{"compound": "TaTiO₄", "space_group": "Cmmm", "method": "GGA-PBE", "density of states within about 0.2 eV of the Fermi energy [states/eV per atom]": 0.522, "spin polarization near the Fermi level [%]": 58.85, "maximum site-projected spin moment [Bohr magnetons]": 0.400}
{"compound": "ordered Hf₀.₅Zr₀.₅O₂", "space_group": "Pmmm", "method": "GGA-PBEsol", "E_form [eV/atom]": -3.6}
{"compound": "ordered Zn₀.₅Cd₀.₅O (110)", "space_group": "P4/mmm", "system": "film thickness 9.2 Å", "method": "PBEsol+D4", "γ_surf [J m⁻²]": 0.8}
{"compound": "Si₂CGe", "space_group": "Pmc2₁", "system": "substitutional phosphorus impurity at the germanium site (PGe), 25% P doping", "method": "DFT-LDA", "density of states within about 0.4 eV of the Fermi energy [states/eV per atom]": 0.179}
{"compound": "Cu", "system": "neutral carbon at an interstitial site (Cᵢ), 27 atoms per supercell, pure elements as reference", "method": "GGA-PBEsol", "formation enthalpy [eV]": 2.8}
{"compound": "CdH2O2", "space_group": "P-3m1", "system": "sheet, 1 layer", "method": "optB88-vdW", "cleavage energy [J m⁻²]": 0.6}
{"compound": "ordered In₀.₅Ga₀.₅Se", "space_group": "P-3m1", "system": "two-dimensional structure, layer count 3", "method": "PET-OMat-S+D3(BJ) (machine-learned potential)", "cleavage energy [J m⁻²]": 0.3}
{"compound": "Nb3SnS8", "system": "sheet", "method": "PET-OMat-S (machine-learned potential)", "E_form [eV/atom]": -0.8}